Computed values

formula; symmetry; system; functional; CBM depth below vacuum [eV]
MgTe; P42/mnm; (100) surface, 3.9 Å film; DFT-r2SCAN; 2.58
HgGeSb₂(110) surface; I-42d; t_film = 11.2 Å; DFT (LDA); 4.44